{"formula": "GaMg2Ru", "sg": "P6_3/mmc", "xc": "PBEsol", "density of states N(E) averaged over approximately EF ± 0.4 eV [states/eV per atom]": 0.529}
{"formula": "Co5NiRh", "sg": "Cm", "xc": "PBEsol", "density of states N(E) averaged over approximately EF ± 0.4 eV [states/eV per atom]": 1.238, "spin polarization ratio near the Fermi energy [%]": -48.38, "largest local spin magnetic moment μ_spin [μ_B]": 1.750}
{"formula": "AgHfZn", "sg": "P-62m", "xc": "r2SCAN", "density of states N(E) averaged over approximately EF ± 0.4 eV [states/eV per atom]": 0.547}
{"formula": "CoTi3", "sg": "Cmcm", "case": "substitutional Pd impurity at the Co site, 1 in 6", "xc": "PBEsol", "density of states N(E) averaged over approximately EF ± 0.4 eV [states/eV per atom]": 1.277}
{"formula": "Al2Ta", "sg": "Pnma", "case": "substitutional Ti impurity at the Ta site, 1 in 8", "xc": "PBEsol", "density of states N(E) averaged over approximately EF ± 0.4 eV [states/eV per atom]": 0.405}
{"formula": "Ir3Zr5", "sg": "P6_3/mcm", "case": "substitutional Ru impurity at the Ir site, 1 in 12", "xc": "HSE06", "density of states N(E) averaged over approximately EF ± 0.4 eV [states/eV per atom]": 0.708}
{"formula": "Hf2Ti5N7", "sg": "R-3m", "xc": "SCAN+rVV10", "density of states N(E) averaged over approximately EF ± 0.4 eV [states/eV per atom]": 0.384}
{"formula": "ScSe8Zr4", "sg": "R-3m", "xc": "HSE12s", "density of states N(E) averaged over approximately EF ± 0.4 eV [states/eV per atom]": 0.346}